Calculated properties

Calculations on CHF3/Ge(100)-(2×1)-Cl (one Cl bonded to each dimer atom) (not dissociated, surface concentration 0.78E14 cm-2) with r²SCAN+rVV10 yield a shortest nonbonded distance from adsorbate F to surface Cl of 3.26 Å, a largest change in C-F bond length on adsorption of 0.002 Å and a largest change in C-H bond length on adsorption of 0.000 Å.
With r²SCAN+rVV10, we obtain for SF6/chlorinated m-HfO2(-111) with 2.3 terminal + 6.9 bridging Cl nm⁻² (not dissociated, surface concentration 0.76E14 cm-2) a shortest nonbonded distance from adsorbate F to surface Cl of 3.16 Å and a largest change in S-F bond length on adsorption of 0.007 Å.